We ran HSE06 on tetragonal (P42/nmc) HfO2 with Al on 12.5% of the cation sites and Ta on 12.5% of the cation sites (stress-free, one quasi-random Hf24Al4Ta4O64 cell) (remark: not checked against measurements; the tetragonal cell is distorted, and is tetragonal only on average) and found that its smallest pseudocubic lattice constant is 5.015 Å, its pseudocubic lattice parameter b_pc, with a_pc ≤ b_pc ≤ c_pc is 5.053 Å and its long-axis lattice parameter of the pseudocubic cell is 5.237 Å.